According to r2SCAN+rVV10 shifted to the HSE06 gap, C9H15N9OZn (Cc) has a n(0) of 1.64, an ε_∞ of 2.68, a refractive index n (λ = 589 nm) of 1.66, an optical anisotropy Δn in the long-wavelength limit of 0.085, a Δn at 589 nm of 0.089 and an Abbe number of 49. According to r2SCAN+rVV10 shifted to the HSE06 gap, zirconium molybdate (P-3m1, #164) has a n(0) of 2.05, an ε_∞ of 4.18, a refractive index n (λ = 589 nm) of 2.10, an optical anisotropy Δn in the long-wavelength limit of 0.033, a Δn at 589 nm of 0.035 and an Abbe number of 25. At the r2SCAN+rVV10 shifted to the HSE06 gap level, InCrS3 (P21/m, #11) shows a n(0) of 2.86, an ε_∞ of 8.18, a refractive index n (λ = 589 nm) of 3.30, an optical anisotropy Δn in the long-wavelength limit of 0.207, a Δn at 589 nm of 0.331 and a photon energy at which the direct absorption coefficient reaches 1 μm⁻¹ of 2.22 eV. At the r2SCAN shifted to the HSE06 gap level, ZnInF5 (C2/c, #15) shows a n(0) of 1.47, an ε_∞ of 2.16, a refractive index n (λ = 589 nm) of 1.48, an optical anisotropy Δn in the long-wavelength limit of 0.023, a Δn at 589 nm of 0.024 and an Abbe number of 73. At the r2SCAN+U shifted to the HSE06 gap level, Ca3Ni2V3O12 (I-42d, #122) shows a n(0) of 2.08, an ε_∞ of 4.34, a refractive index n (λ = 589 nm) of 2.23, an optical anisotropy Δn in the long-wavelength limit of 0.018, a Δn at 589 nm of 0.007 and a photon energy at which the direct absorption coefficient reaches 1 μm⁻¹ of 2.04 eV. At the r2SCAN shifted to the HSE06 gap level, YIrZn4 (F-43m) shows a n(0) of 4.60, an ε_∞ of 21.1, a refractive index n (λ = 589 nm) of 5.88, a photon energy at which the direct absorption coefficient reaches 1 μm⁻¹ of 1.27 eV, a theoretical absorption edge offset above E_g of 0.28 eV and a photon energy at which the direct absorption coefficient reaches 10 μm⁻¹ of 1.50 eV. At the r2SCAN+rVV10 shifted to the HSE06 gap level, Tl5ScS4 (C2/m, #12) shows a n(0) of 3.07, an ε_∞ of 9.44, a refractive index n (λ = 589 nm) of 4.01, an optical anisotropy Δn in the long-wavelength limit of 0.170, a Δn at 589 nm of 0.659 and a photon energy at which the direct absorption coefficient reaches 1 μm⁻¹ of 2.07 eV. At the r2SCAN shifted to the HSE06 gap + spin-orbit coupling level, Mg2AtBr3 (P-3m1, #164) shows a n(0) of 1.95, an ε_∞ of 3.80, a refractive index n (λ = 589 nm) of 2.00, an optical anisotropy Δn in the long-wavelength limit of 0.020, a Δn at 589 nm of 0.023 and an Abbe number of 25. At the r2SCAN shifted to the HSE06 gap level, K3Bi3SnO8 (R-3m, #166) shows a n(0) of 2.11, an ε_∞ of 4.47, a refractive index n (λ = 589 nm) of 2.21, an optical anisotropy Δn in the long-wavelength limit of 0.203, a Δn at 589 nm of 0.227 and a photon energy at which the direct absorption coefficient reaches 1 μm⁻¹ of 3.39 eV. According to r2SCAN shifted to the HSE06 gap, SrZnBiH (P3m1) has a n(0) of 3.34, an ε_∞ of 11.2, a refractive index n (λ = 589 nm) of 3.81, an optical anisotropy Δn in the long-wavelength limit of 0.605, a Δn at 589 nm of 0.695 and a photon energy at which the direct absorption coefficient reaches 1 μm⁻¹ of 1.15 eV. According to r2SCAN+rVV10 shifted to the HSE06 gap, C16H14Br2N2 (P21/c, #14) has a n(0) of 1.86, an ε_∞ of 3.47, a refractive index n (λ = 589 nm) of 1.93, an optical anisotropy Δn in the long-wavelength limit of 0.527, a Δn at 589 nm of 0.624 and an Abbe number of 16. At the r2SCAN shifted to the HSE06 gap level, CsNaPbO3 (Cmcm) shows a n(0) of 1.92, an ε_∞ of 3.69, a refractive index n (λ = 589 nm) of 2.01, an optical anisotropy Δn in the long-wavelength limit of 0.059, a Δn at 589 nm of 0.076 and a photon energy at which the direct absorption coefficient reaches 1 μm⁻¹ of 2.64 eV. At the r2SCAN+U shifted to the HSE06 gap level, Li2SrCoO4 (I-42m, #121) shows a n(0) of 2.02, an ε_∞ of 4.07, a refractive index n (λ = 589 nm) of 2.14, an optical anisotropy Δn in the long-wavelength limit of 0.015, a Δn at 589 nm of 0.015 and an Abbe number of 9.6. According to r2SCAN+rVV10 shifted to the HSE06 gap, chalcopyrite In0.5Al0.5As has a n(0) of 3.07, an ε_∞ of 9.41, a refractive index n (λ = 589 nm) of 3.52, an optical anisotropy Δn in the long-wavelength limit of 0.040, a Δn at 589 nm of 0.065 and a photon energy at which the direct absorption coefficient reaches 1 μm⁻¹ of 1.71 eV. According to r2SCAN+rVV10 shifted to the HSE06 gap, K2PdBr5 (I4mm, #107) has a n(0) of 2.33, an ε_∞ of 5.44, a refractive index n (λ = 589 nm) of 2.78, an optical anisotropy Δn in the long-wavelength limit of 0.405, a Δn at 589 nm of 0.558 and a photon energy at which the direct absorption coefficient reaches 1 μm⁻¹ of 1.30 eV. According to r2SCAN shifted to the HSE06 gap, Zn4B6O12Te (I-43m, #217) has a n(0) of 1.85, an ε_∞ of 3.41, a refractive index n (λ = 589 nm) of 1.87, an Abbe number of 46, a photon energy at which the direct absorption coefficient reaches 1 μm⁻¹ of 6.06 eV and a theoretical absorption edge offset above E_g of 0.01 eV.